Calculated properties

A Zn atom (bonded to 4 O; 3.16 Å from the defect) at an O vacancy (charge 0; the missing O was bonded to 2 In, 1 Ga and 1 Zn; nearest metals Ga at 1.4 Å, In at 2.0 Å, Zn at 2.5 Å, In at 2.7 Å and Zn at 3.2 Å) in amorphous InGaZnO4 was studied in r2SCAN meta-GGA (remark: such values missed their lab check; a learned potential made the glass), where its quadrupole coupling C_Q of ⁶⁷Zn equals 16.0 MHz and its field-gradient asymmetry η equals 0.38.

Within r2SCAN meta-GGA, a Zn atom (bonded to 4 O; 3.27 Å from the defect) at interstitial H (charge -1; as H on metal; nearest metals Zn at 1.6 Å, Zn at 1.7 Å, Zn at 2.9 Å, In at 2.9 Å and Ga at 3.0 Å) in a-InGaZnO (In:Ga:Zn = 5:1:3) (remark: such values missed their lab check; a learned potential made the glass; usually not the lowest form at this charge) is found to have a quadrupole coupling C_Q of ⁶⁷Zn of 27.4 MHz and a field-gradient asymmetry η of 0.48.

A Zn atom (bonded to 4 O at 1.95 to 2.00 Å) in amorphous ternary oxide containing indium and zinc in a mole ratio of 1 to 3 (melt-quench model no. 2, without defects) was studied in LAK on r²SCAN geometries (remark: such values missed their lab check; a learned potential made the glass), where its quadrupole coupling C_Q of ⁶⁷Zn equals -12.8 MHz.

Within HSE06 on r²SCAN geometries, a Zn atom (with a share of the trapped electrons; neighbours O at 1.94 and 2.06 Å; nearest metal Zn at 2.50 Å; 1.07 Å from the defect) at an O vacancy holding one H (charge -1; as H on metal; the missing O was bonded to 4 Zn; nearest metals Zn at 1.1 Å, Zn at 1.6 Å, Zn at 2.2 Å, Zn at 3.2 Å and Zn at 3.3 Å) in amorphous In-Ga-Zn oxide (In:Ga:Zn = 1:1:4) (remark: such values missed their lab check; a learned potential made the glass; metals trap two of the electrons, and in HSE06 such forms are almost never as stable as charge +1; includes a lasting rearrangement of the glass) is found to have a quadrupole coupling C_Q of ⁶⁷Zn of 40.7 MHz and a field-gradient asymmetry η of 0.72.